Calculated properties

monoclinic Ni4AgPdSn8 [C2/m], (001)-plane biaxial strain: -3% by r²SCAN => density of states within about 0.4 eV of the Fermi level 0.323 states/eV per atom, mean in-plane stress, positive in tension -5.386 GPa
rhombohedral Cd3Zn5Se4Te4 [R3m], -2.25% [0001] uniaxial strain by PET-OMAD-S (machine-learned potential) => energy relative to the unstrained cell 3.151 meV/atom, uniaxial stress, positive in tension -1.646 GPa
rhombohedral Au2NiSn [R3m], shear strain of +5.4% between the [1-100] and [0001] directions by PBEsol+SOC => density of states within about 0.2 eV of the Fermi level 0.563 states/eV per atom, mean Fermi velocity 5.952 10⁵ m/s
tetragonal Na2ZnGeTe4 [I-4] by HSE => calculated band gap 1.93 eV
Ni2CuGa [P4/mmm] by LDA => volume 10.9 Å³ per atom
dimorphite (As4S3), (001)-plane biaxial strain: -0.5% by r2SCAN+D3(BJ) => hole mass (harmonic mean over directions) 2.279 m_e
orthorhombic AuCuS [Cmcm] by WC (remark: doubtful: it includes the strain energy of another functional's geometry) => formation energy -0.06 eV per atom
tetragonal BeNa2GeS4 [I-4] by GGA-PBEsol => mean electron effective mass 2.32 electron masses
monoclinic AgCu4NiAl2 [Pm] by PET-OMat-S (machine-learned potential) => bulk modulus 132 GPa
tetragonal SrCuSeF [P4/nmm], (001)-plane biaxial strain: -1.5% by HLE17 => median energy of the optical transitions 6.479 eV
orthorhombic Sr2Ni3O5 [Immm] by MACE-MPA-0 (machine-learned potential) => shear modulus (Hill average) 56.70 GPa, Young's modulus (Hill average) 141.3 GPa, Poisson's ratio (Hill average) 0.246, longitudinal speed of sound in a polycrystal 5.501 km/s, transverse speed of sound in a polycrystal 3.192 km/s, elastic Debye temperature 450.0 K
tetragonal TiFePt2 [I4/mmm] by WC => formation energy -0.72 eV per atom
orthorhombic NiRuCu3 [Imm2], shear strain of +1.12% between the [010] and [100] directions by HISS => density of states within about 0.2 eV of the Fermi level 0.451 states/eV per atom, energy relative to the unstrained cell 0.487 meV/atom, shear stress 1.223 GPa
trigonal In2Zn2O5 [P-3m1], at the lattice parameters of Sc2Zn2O5 by evGW0@r2SCAN => calculated smallest direct gap 2.807 eV
Ag2HgSiS3Se [Cm] by r²SCAN => bulk modulus 53 GPa
orthorhombic Ta3VCo2 [Fmm2], +1.5% [001] uniaxial strain by LDA => density of states within about 0.2 eV of the Fermi level 0.933 states/eV per atom
tetragonal NiCu4Al2 [I4mm] by optB86b-vdW (remark: doubtful: it includes the strain energy of another functional's geometry) => formation energy -0.05 eV per atom
rhombohedral Hg2Zn5S7 [R3m] by r²SCAN => mean electron effective mass 0.17 electron masses
tetragonal W2RuCo [P4/mmm] by r²SCAN => density 15.79 g/cm³, mean distance to the nearest neighbour 2.687 Å, lattice constant a 3.845 Å, lattice constant c 3.753 Å, mean distance from the Co site to its 12 nearest neighbours 2.697 Å
L21 GdAg2In, shear strain of +2.25% between the [110] and [001] directions by GGA-PBEsol => density of states within about 0.2 eV of the Fermi level 0.411 states/eV per atom, mean Fermi velocity 6.269 10⁵ m/s, spin polarisation near the Fermi level -24.31 %, largest spin moment on one atom 7.016 μB, energy relative to the unstrained cell 1.436 meV/atom, shear stress 0.976 GPa
alpha-Sr2VO4 [I4/mmm] by PBEsol+DMFT => largest lasting moment of a d shell in the paramagnet 0.691 μB, largest instantaneous moment of a d shell 1.577 μB, mass enhancement of the quasiparticles 2.139
hexagonal BaMnCO3F2 [P63/m], ferromagnetically ordered by GGA-PBEsol => largest spin moment on one atom 4.197 μB
tetragonal Ta4RhSi [I422] by GGA-PBEsol => bulk modulus 234 GPa
tetragonal Sc4Sb2PSe [P4/mmm] by MS-PBEl => density of states within about 0.2 eV of the Fermi level 0.265 states/eV per atom
orthorhombic La4RhCu3 [Pmm2] by HSE => formation energy -0.36 eV per atom
hexagonal InAlS3 [P63/mmc] by LDA (remark: doubtful: it includes the strain energy of another functional's geometry) => formation energy -0.87 eV per atom
tetragonal MgIr2CoC [P4/mmm] by r²SCAN => density 12.54 g/cm³, mean distance to the nearest neighbour 2.151 Å, lattice constant a 4.028 Å, lattice constant c 3.916 Å, mean distance from the Ir site to its 2 nearest neighbours 2.014 Å
rhombohedral ScCo2TaO6 [R3] by HSE12s (remark: doubtful: the cells may be in different spin or electronic states, so their differences needn't come from the stated change) => calculated band gap 1.83 eV
C12H10Cl2HgN2O4 [P-1], at 1.5 GPa by r2SCAN+D3(BJ) (remark: doubtful) => mean electron effective mass 3.61 electron masses
MgZrN2 [P3m1] by r²SCAN => shear modulus (Hill average) 74.18 GPa, Young's modulus (Hill average) 195.2 GPa, elastic constant C11 340.8 GPa, elastic constant C12 130.4 GPa, elastic constant C13 73.90 GPa
trigonal ZnHgSSe [P3m1], (10-10)-plane biaxial strain: -3% by vdW-DF-C09 (remark: without LO-TO splitting) => highest zone-center phonon frequency 327 cm⁻¹
tetragonal CsNaTlPO4 [I-4] by HSE => mean electron effective mass 1.89 electron masses